First-principles data

We ran r2SCAN on orthorhombic Mg3Se2Te (space group Imm2, orthorhombic) and found that its volume is 29 Å³/atom.
When orthorhombic SnSi4C5 (space group Imm2, orthorhombic) is calculated with PBEsol, the volume is 11 Å³/atom.